First-principles data

crystal	system	functional	remark	change in surface-normal dipole per cell with products adsorbed vs. the pre-reaction surface (outward positive) [e Å]
amorphous SiO2 with 4.1 OH per nm²	etch step (*O)2Si(OH)2 + H2O(g) → (*O)Si(OH)3 + *OH (H2O breaking the Si-O back bond, with a neighbouring group of the surface as the proton's relay; once the site has reacted with 1 H2O), at the Si that starts bonded to O at 1.61, O at 1.63, O at 1.63 and O at 1.63 Å, whose 1.63 Å bond breaks, 1.45 nm² cell	r2SCAN+rVV10	one patch of a glass that a learned potential made; one site of one small amorphous model; the surface is metastable, as it has a lower form	0.07